Calculated properties

crystal & symmetry & method & result \\
\hline
orthorhombic IrIn2 & Fddd, #70 & r2SCAN & width of the energy window where the principal components of Re ε differ in sign 0.00 eV; chroma C* 2; color coordinate L* 70; red–green coordinate a* 2; CIE b* 0.0; lowest principal plasma energy 4.32 eV \\
cubic PaCoPb & F-43m, #216 & HSE06 & theoretical minimum direct band gap 1.33 eV \\